Computed values

Q: What does DFT-HSE06 give for neutral V_Cd in wurtzite CdO (supercell of 36 atoms)?
A: The net spin moment of the cell is 2 μB and the largest spin moment on one atom is 0.410 μB.

Q: What does DFT-PBE give for neutral V_O (site 1 of 3) in Mg4CdO5 (space group R-3m, #166) (supercell of 40 atoms) (remark: doubtful)?
A: The net spin moment of the cell is 0.115 μB and the largest spin moment on one atom is 0.005 μB.

Task: estimate the DFT-r2SCAN result for a neutral W-on-Zn antisite in Ba2ZnWO6 (space group Fm-3m) (40-atom cell).
Answer: net spin moment of the cell 1.998 μB

Q: What does DFT-PBE give for neutral V_Cd (next to 4 Se) in Mg2Cd2Se3Te (space group P3m1, #156) (supercell of 32 atoms) (remark: doubtful)?
A: The net spin moment of the cell is 0.471 μB and the largest spin moment on one atom is 0.092 μB.

Q: What does DFT-r2SCAN give for Sb substituting for Se in Mg2SSe (space group P3m1) (1 in 9)?
A: The net spin moment of the cell is 1 μB and the largest spin moment on one atom is 0.287 μB.

Q: What does DFT-PBE give for N_O in SrCu2O2 (space group I41/amd, #141) (N doping level: 12.5%)?
A: The net spin moment of the cell is 1 μB and the largest spin moment on one atom is 0.255 μB.

Q: What does DFT-PBEsol give for a neutral N vacancy (site 2 of 8) in Ge3Si3N8 (space group Pm) (28-atom cell) (remark: doubtful)?
A: The net spin moment of the cell is 0.958 μB.

Q: What does DFT-PBEsol give for neutral V_Ti in half-Heusler TiPtSn (supercell of 24 atoms)?
A: The net spin moment of the cell is 0.000 μB and the largest spin moment on one atom is 0.000 μB.

Task: estimate the DFT-PBE result for neutral V_Al (site 5 of 8) in Al8P7As (space group R3m, #160) (supercell of 48 atoms) (remark: doubtful: the moment doesn't fit the electron count, so bands are partly filled on this k-mesh).
Answer: net spin moment of the cell 1.952 μB and largest spin moment on one atom 0.239 μB

Q: What does PBE+D3(BJ) give for Nb_Zr in HfZrS4 (space group P-3m1, #164) (1/9 substitution) (remark: doubtful)?
A: The net spin moment of the cell is 0.998 μB.

Q: What does DFT-PBEsol give for neutral V_C in SnSi3C4 (space group P-43m, #215) (supercell of 32 atoms) (remark: doubtful: the moment doesn't fit the electron count, so bands are partly filled on this k-mesh)?
A: The net spin moment of the cell is 1.469 μB and the largest spin moment on one atom is 0.102 μB.

Task: estimate the DFT-PBE result for P_Se (site 2 of 5) in W4Se5Te3 (space group P3m1, #156) (P doping level: 20%) (remark: doubtful).
Answer: net spin moment of the cell 0.336 μB and largest spin moment on one atom 0.178 μB

Q: What does DFT-PBEsol give for In_Ge in MgGeN2 (space group P3m1, #156) (at a (0001) biaxial strain of +2% (ordered structure's axes), site fraction 1/9)?
A: The net spin moment of the cell is 0.998 μB and the largest spin moment on one atom is 0.258 μB.

Q: What does SCAN give for Sb_Si (site 2 of 2) in ScSi2TaO8 (space group I-4m2, #119) (1/6 substitution)?
A: The net spin moment of the cell is 1 μB and the largest spin moment on one atom is 0.202 μB.

Q: What does PBE+D3 give for a neutral H interstitial in w-BN (space group P63mc) (36-atom cell)?
A: The net spin moment of the cell is 1 μB and the largest spin moment on one atom is 0.296 μB.

Task: estimate the DFT-PBEsol result for Cu_Zn in MgZnO2 (space group P3m1, #156) (1/9 substitution).
Answer: net spin moment of the cell 0.999 μB and largest spin moment on one atom 0.576 μB